Calculated properties

Y-Ag-Ga compound YAg₄Ga₂ in Cmmm by r²SCAN -> plasma frequency ωp 5.91 eV, RMS Fermi velocity 7.39 ×10⁵ m/s, ρ0λ product 11.2 ×10⁻¹⁶ Ω m², minimum plasma energy ħω_p 5.37 eV, maximum plasma frequency 6.26 eV, product of resistivity and electron mean free path along the most favourable axis 10.3 ×10⁻¹⁶ Ω m²
In-Ga-Bi compound In₁₂GaBi₃ in P4/mmm by r²SCAN -> DOS at EF 0.48 per eV per atom
olivine FeLiAsO₄ in Pnma by r2SCAN+U -> Fe 3d orbital occupancy per atom 6.2, occupied Fe 3d band centre relative to the VBM -3.26 eV, As 4s orbital occupancy per atom 0.5, occupied As 4s band centre relative to the VBM -10.14 eV, As 4p orbital occupancy per atom 1.2, occupied As 4p band centre relative to the VBM -6.60 eV
ScHf2ZrAs4 in P2/m by r²SCAN -> wavelength of the reflectance dip 660 nm, reflectance R(λ_dip) 35 %
thallium indium neptunium oxide TlIn₂NpO₈ in Cmmm by HSE06 -> calculated smallest direct band-gap energy Eg,dir 2.69 eV, calculated band gap with SOC 2.12 eV, calculated lowest direct bandgap including spin-orbit interaction 2.14 eV
Sc-Zr-Co compound ScZr₄Co₅ in P4/mmm by r²SCAN -> magnetic moment at the Sc site -0.29 μ_B
barium lanthanum yttrium sulfide Ba₂LaYS₄ in P2/m by r2SCAN+rVV10 -> DOS at EF 0.37 per eV per atom
potassium cerium bromide KCe₂Br₆ in C2/m by r2SCAN+U -> magnetic moment at the Ce site 1.40 μ_B
rubidium lead neptunium chloride RbPbNpCl₆ in P3̄1c by r2SCAN+rVV10 -> m*_DOS (electrons) 21 m₀, 300 K effective density of conduction-band states NC 2.4e+21 cm^-3, gap to the next-higher conduction band in the same spin channel 0.00 eV, ΔE from CBM to opposite-spin CBM 0.75 eV, mdh* 20 m₀, NV (300 K) 2.3e+21 cm^-3
La-Co-Au compound La₅CoAu₂ in Pbam by r²SCAN -> average Bader charge of La 1.07 e, average Bader charge of Co -1.61 e, average Bader charge of Au -1.86 e
melilite-type BeCa₂Si₂O₇ by r2SCAN shifted to the HSE06 gap -> E_onset (direct absorption, α = 1/μm) 7.42 eV, calculated absorption onset energy minus bandgap 0.53 eV, E_onset (direct absorption, α = 10/μm) 8.12 eV, optical absorption coefficient for vertical transitions at a wavelength of 589 nm 0.00 per μm, η_max of an ideal 0.5 μm thick solar cell (direct transitions only) 0.0 %
lanthanum gold zinc germanide La₂Au₄ZnGe₃ in P4̄m2 by r²SCAN -> plasma frequency ωp 4.39 eV, RMS Fermi velocity 6.58 ×10⁵ m/s, ρ0λ product 18.1 ×10⁻¹⁶ Ω m², minimum plasma energy ħω_p 3.69 eV, maximum plasma frequency 4.70 eV, product of resistivity and electron mean free path along the most favourable axis 15.4 ×10⁻¹⁶ Ω m²
Rb2NdPuO6 in Fm-3m by r²SCAN -> atomic volume 17 Å³ per atom
AgSbCl₆ in C2/m, 121Sb Mössbauer spectrum by r2SCAN+rVV10 -> isomer shift (IS) at the Sb site relative to InSb 3.67 mm/s, Sb quadrupole coupling constant 1.20 mm/s, EFG tensor eigenvalue Vzz for Sb -2.73 ×10²¹ V/m², η of the EFG at Sb 0.55
iron zirconium iodide FeZrI₆ in P3̄1m by HSE06 -> calculated VBM–CBM gap 2.6 eV
Y₄N₂SeS₂ in C2/m by r2SCAN shifted to the HSE06 gap -> zero-frequency electronic refractive index 2.40, high-frequency dielectric constant ε∞ 5.78, optical constant n at 589 nm 2.54, birefringence in the long-wavelength limit 0.039, birefringence value (Δn) at λ = 589 nm 0.058, E_onset (direct absorption, α = 1/μm) 3.30 eV